Calculated properties

ordered Ge1.5Sn1.5N4 [No. 166], +2% biaxial strain in the (11-20) plane, other dimensions held | PBEsol | ⟨dNN⟩: 2.006 Å | shortest N–X distance (X in the first shell): 1.910 Å | distance from nitrogen to the furthest atom in its first coordination sphere: 2.194 Å
InGaAsSb [Pmm2], on the lattice of InGaPSb | PBEsol | ⟨dNN⟩: 2.532 Å | average nearest-neighbor distance at the 4-coordinate As site: 2.534 Å
In3AlO6 [R3], +5.4% shear strain between [1-100] and [0001] | PBE | ⟨dNN⟩: 2.008 Å | shortest In–X distance (X in the first shell): 2.108 Å | distance from indium to the furthest atom in its first coordination sphere: 2.399 Å
tetragonal ZrO2, +3% shear strain between [001] and [100] | PBE | ⟨dNN⟩: 2.073 Å | shortest Zr–X distance (X in the first shell): 2.070 Å | distance from zirconium to the furthest atom in its first coordination sphere: 2.087 Å
TeO3 [No. 167], +3.38% shear strain between [0001] and [11-20] | PBEsol | ⟨dNN⟩: 1.929 Å | shortest O–X distance (X in the first shell): 1.919 Å | distance from oxygen to the furthest atom in its first coordination sphere: 1.950 Å
molybdenum rhenium selenide MoReSe4 [No. 8], on the lattice of MoReS4 | rev-vdW-DF2 | ⟨dNN⟩: 2.498 Å | average nearest-neighbor distance at the 3-coordinate Se site: 2.511 Å
barium calcium titanium oxide BaCaTi2O6 [No. 123], +3% biaxial strain in the (001) plane, other dimensions held | PBEsol | ⟨dNN⟩: 2.136 Å | shortest Ba–X distance (X in the first shell): 2.853 Å | distance from barium to the furthest atom in its first coordination sphere: 2.884 Å
Ga2Al2N3As [Pm], +2% uniaxial strain along [100], other dimensions held | PBEsol | ⟨dNN⟩: 1.994 Å | shortest Al–X distance (X in the first shell): 1.855 Å | distance from aluminum to the furthest atom in its first coordination sphere: 2.009 Å
lanthanum niobium oxide LaNbO4 [No. 115], on the lattice of YNbO4 | PBEsol | ⟨dNN⟩: 2.131 Å | average nearest-neighbor distance at the 4-coordinate La site: 2.270 Å
aluminum tin telluride AlSnTe2 [No. 123], on the lattice of InSnTe2 | r2SCAN | ⟨dNN⟩: 3.141 Å | average nearest-neighbor distance at the 6-coordinate Al site: 3.152 Å
Cs3Bi2Br9 [P-3m1], +4.5% uniaxial strain along [1-100], other dimensions held | PBEsol | ⟨dNN⟩: 3.032 Å | shortest Cs–X distance (X in the first shell): 3.845 Å | distance from cesium to the furthest atom in its first coordination sphere: 4.219 Å
Ag3Cu2NiSn2 intermetallic [No. 25], -2.25% biaxial strain in the (001) plane, other dimensions held | r2SCAN | ⟨dNN⟩: 2.677 Å | shortest Cu–X distance (X in the first shell): 2.630 Å